DFT results

PET-OMat-S (machine-learned potential) run on PtNi3GeSi3 (Pm) finished: formation enthalpy = -0.45 eV atom⁻¹
r2SCAN+rVV10 run on PdNiGe (P3m1) (remark: doubtful: it includes the strain energy of another functional's geometry) finished: formation enthalpy = -0.27 eV atom⁻¹
PW91 run on Pt3Sn7 (Im-3m) (remark: doubtful: it includes the strain energy of another functional's geometry) finished: formation enthalpy = -0.26 eV atom⁻¹
r2SCAN run on Y3Sc4N7 (R-3m), R-3m order with 29% unlike pairs finished: formation enthalpy = -2.04 eV atom⁻¹
PBEsol run on Cs3Ag3Bi2 (P-6m2) finished: formation enthalpy = 0.22 eV atom⁻¹
PBEsol+D4 run on Zn3In2S6 (P3m1) finished: formation enthalpy = -0.73 eV atom⁻¹
LDA run on CrNbS4 (Cmmm) (remark: doubtful: it includes the strain energy of another functional's geometry) finished: formation enthalpy = -0.80 eV atom⁻¹
PBEsol run on Pb3SSeTe (Imm2) finished: formation enthalpy = -0.47 eV atom⁻¹